DFT results

Q: What does PBEsol on HSE06 geometries give for interstitial Hf in baddeleyite-type hafnia (charge -1, spin 1/2, about C1 symmetry, nucleus: Hf with 7 O at 2.04 to 2.25 Å, 5.16 Å from the atom with the most spin) (remark: hardly checked against measurements for such a metal; the orbital term is left out, and may be large; the isotropic part lacks core polarization)?
A: The isotropic hyperfine coupling constant of ¹⁷⁷Hf is 23.8 MHz and the ¹⁷⁷Hf anisotropic hyperfine parameter b (A∥ = a + 2b) is 0.46 MHz.